Q: What does r²SCAN give for SrPd2Zn9 (I41/amd)?
A: The states at the Fermi level per eV per atom of its element (Sr 4d) is 1.06, the states at the Fermi level per eV per atom of its element (Pd 4d) is 0.24 and the states at the Fermi level per eV per atom of its element (Zn 3d) is 0.009.

Q: What does r²SCAN give for Ag4 Al3 Ga2 (P3m1)?
A: The states at the Fermi level per eV per atom of its element (Ag 4d) is 0.054, the states at the Fermi level per eV per atom of its element (Ga 4s) is 0.12, the states at the Fermi level per eV per atom of its element (Ga 4p) is 0.28 and the states at the Fermi level per eV per atom of its element (Al 3p) is 0.31.

Task: estimate the r²SCAN result for Ni2 Pt5 Ta1 (Pbam).
Answer: states at the Fermi level per eV per atom of its element (Ta 5d) 0.34, states at the Fermi level per eV per atom of its element (Ni 3d) 0.99 and states at the Fermi level per eV per atom of its element (Pt 5d) 0.54

Q: What does r²SCAN give for Cu2 Sb1 Y2 (P4/mbm)?
A: The states at the Fermi level per eV per atom of its element (Y 4d) is 0.81, the states at the Fermi level per eV per atom of its element (Cu 3d) is 0.053, the states at the Fermi level per eV per atom of its element (Sb 5s) is 0.015 and the states at the Fermi level per eV per atom of its element (Sb 5p) is 0.089.

Task: estimate the r²SCAN result for Sc3PdSe (Cmcm).
Answer: states at the Fermi level per eV per atom of its element (Sc 3d) 0.81, states at the Fermi level per eV per atom of its element (Pd 4d) 0.086 and states at the Fermi level per eV per atom of its element (Se 4p) 0.029

Task: estimate the r2SCAN+rVV10 result for YBi2 (Pnma).
Answer: states at the Fermi level per eV per atom of its element (Y 4d) 0.51, states at the Fermi level per eV per atom of its element (Bi 6s) 0.027 and states at the Fermi level per eV per atom of its element (Bi 6p) 0.48

Q: What does r²SCAN give for In2 Mg2 Sr1 (I4/mmm)?
A: The states at the Fermi level per eV per atom of its element (Sr 4d) is 0.51, the states at the Fermi level per eV per atom of its element (In 5s) is 0.035 and the states at the Fermi level per eV per atom of its element (In 5p) is 0.92.

Q: What does r²SCAN give for Cu7 Sc3 Zn2 (R-3m)?
A: The states at the Fermi level per eV per atom of its element (Sc 3d) is 1.19, the states at the Fermi level per eV per atom of its element (Cu 3d) is 0.14 and the states at the Fermi level per eV per atom of its element (Zn 3d) is 0.014.

Q: What does r²SCAN give for Fe4 Ga1 Sb12 (Im-3)?
A: The states at the Fermi level per eV per atom of its element (Fe 3d) is 0.45, the states at the Fermi level per eV per atom of its element (Ga 4s) is 0.038, the states at the Fermi level per eV per atom of its element (Ga 4p) is 0.30, the states at the Fermi level per eV per atom of its element (Sb 5s) is 0.020 and the states at the Fermi level per eV per atom of its element (Sb 5p) is 0.13.

Q: What does r2SCAN+rVV10 give for La3 P1 S2 (P-3m1)?
A: The states at the Fermi level per eV per atom of its element (La 5d) is 0.58, the states at the Fermi level per eV per atom of its element (La 4f) is 0.12, the states at the Fermi level per eV per atom of its element (P 3p) is 0.070 and the states at the Fermi level per eV per atom of its element (S 3p) is 0.051.

Q: What does r²SCAN give for Sc2Au8Ga (Immm)?
A: The states at the Fermi level per eV per atom of its element (Sc 3d) is 0.54, the states at the Fermi level per eV per atom of its element (Au 5d) is 0.053, the states at the Fermi level per eV per atom of its element (Ga 4s) is 0.083 and the states at the Fermi level per eV per atom of its element (Ga 4p) is 0.24.

Q: What does r²SCAN give for Nb2 Pt1 Ta3 (P4/mmm)?
A: The states at the Fermi level per eV per atom of its element (Ta 5d) is 0.72, the states at the Fermi level per eV per atom of its element (Nb 4d) is 0.71 and the states at the Fermi level per eV per atom of its element (Pt 5d) is 0.34.